Calculated properties

* orthorhombic In2Se (Cmcm), on the lattice of In2Te: r²SCAN mean NN distance 2.959 Å, ⟨d_NN⟩ (Se site, 6-fold coordination) 3.047 Å